Simulation summary

## Pd2Ni2Pt4Mg (Imm2)
r2SCAN results
calculated band-gap energy: 0.0 eV

## C5N4 (R3c), under biaxial strain of +3% in the (11-20) plane
HSE06+D3 results
calculated band-gap energy: 7.7 eV

## GaAs5Se6Te3 (P3m1), +1.5% biaxial strain in the (0001) plane
HSE06+D3(BJ) results
calculated band-gap energy: 0.6 eV

## Al4InIr5 (P4/mmm)
HSE06 results
calculated band-gap energy: 0.0 eV

## C4H10NO5Re (Pca21)
vdW-DF-cx results
calculated band-gap energy: 3.8 eV

## ZnRu4Ni2Hf (Amm2), -2.25% biaxial strain parallel to (001), zero out-of-plane strain
HSE06 results
calculated band-gap energy: 0.0 eV

## TiSSe (C2), atomic ordering with C2 symmetry
HSE06 results
calculated band-gap energy: 1.9 eV

## Au9CoAg2 (C2/m)
PBEsol+SOC results
calculated band-gap energy: 0.0 eV

## W2SrO6 (P-31m), at the lattice parameters of CaW2O6
r2SCAN results
calculated band-gap energy: 0.0 eV

## GaAlIn2Se4 (P1), under biaxial strain of -0.8% in the (010) plane
PBEsol results
calculated band-gap energy: 0.3 eV

## wolframite-type manganese(II) molybdate, -2.25% biaxial strain parallel to (001), zero out-of-plane strain
PBEsol+U results
calculated band-gap energy: 0.6 eV

## V2CaO2F8 (C2/m), 1 GPa
r²SCANh results
calculated band-gap energy: 4.4 eV

## TaNaI6 (C2/m), under biaxial strain of +1% in the (010) plane
r²SCANh results
calculated band-gap energy: 1.8 eV

## ZrSiS4 (I41/amd), at 4 GPa
r2SCAN results
calculated band-gap energy: 1.9 eV

## Co3U (R-3m), +4.5% biaxial strain parallel to (0001), zero out-of-plane strain
r2SCAN results
remark: doubtful
calculated band-gap energy: 0.0 eV

## Cs2HI (P4/mbm), +1% biaxial strain parallel to (001), zero out-of-plane strain
r2SCAN results
calculated band-gap energy: 3.3 eV

## Be4Hg2SeTe5 (P3m1)
BEEF-vdW results
calculated band-gap energy: 0.0 eV

## SrPb2N2 (P-3m1)
HSEsol results
calculated band-gap energy: 1.1 eV

## Cu2Sr2O5 (Pbam), +2.4% [100] uniaxial strain
LDA results
calculated band-gap energy: 0.0 eV

## Ga2In2BAs5 (Cm), -1% [100] uniaxial strain
OFR2 results
calculated band-gap energy: 0.3 eV

## Sn2Pb3SSe4 (R3m), under biaxial strain of -3% in the (0001) plane
HSE06 results
calculated band-gap energy: 0.0 eV

## AlCuCr (I4mm)
LAK results
remark: not the ground state; doubtful
calculated band-gap energy: 0.0 eV

## rock-salt uranium monoantimonide
PBEsol+SOC results
calculated band-gap energy: 0.0 eV
experiment: band gap = 0 eV (NaCl type, metallic, no gap)

## Sn2AgNi (P21/m), -4.5% [010] uniaxial strain
BLYP results
calculated band-gap energy: 0.0 eV